Computed values

anatase TiO2 in I41/amd, P on Ti's site / r2SCAN with HSE06 band edges (remark: this method missed its lab check) / most positive thermodynamically stable charge state: 1 e / lowest stable defect charge state: 0.00 e
Ti(N(CH3)2)2Cl2 adsorbed on Al-terminated Al3Ti(110) / r2SCAN+rVV10//rev-vdW-DF2 (remark: the same calculation in rev-vdW-DF2 missed its lab check) / chemisorption or physisorption energy (negative if bound): -2.30 eV / reaction energy of formation from solid titanium and the gases CH₄, NH₃, HCl and H₂: -1.99 eV
Cl⁻ formation from gaseous InClI by electron-induced ion-pair dissociation, leaving InI⁺ / CCSD(T)//ωB97X-D3(BJ) (remark: not checked against measurements) / thermodynamic threshold (T = 0 K): 7.20 eV
gold adatom on aluminum (111), no chemical reaction with the support / r2SCAN+rVV10 (remark: this method missed its lab check) / Eb = E_slab + E_atom − E_slab+atom: 3.70 eV
Pb2ZrTiO6 in R3m, Hf on Ti's site / DD-RSH-CAM (remark: a charge may not be stable) / most positive thermodynamically stable charge state: 2 e
O dangling bond (backed by one Si) with added H near the interface of SiO2 on Si(001) (model 4), in the amorphous SiO₂, 3.1 Å away from interface 2 / HSE (remark: one site in one model; a lower structure may be missing; this method missed its lab check) / passivation energy relative to H₂ molecules (negative if exothermic) with the Fermi level at Si midgap: -1.72 eV
bare MgO(100) surface, reaction Mg(hfac)* + Hhfac(g) → Mg(hfac)2* + H* (on O) at a top Mg atom (originally bonded to 5 O), simulation cell with a 1.41 nm² cross-section parallel to the surface / RPBE//r2SCAN+rVV10 (remark: not checked against measurements; a state may be metastable; crowded by its periodic images) / energy change on ligand uptake: -0.50 eV
Hf(NEtMe)4 adsorbed on Si0.5Ge0.5(100)-(2×1), with one Cl on each dimer atom, coverage 0.41 × 10¹⁴ cm⁻², molecular state / r2SCAN+rVV10 (remark: the gap nearly closes, so it's sensitive to the cell and method; one random arrangement of the alloy) / total Bader charge summed over the adsorbate atoms, net of nuclear charge: 0.05 e / shift in the local vacuum level above the surface upon adsorption: -0.08 eV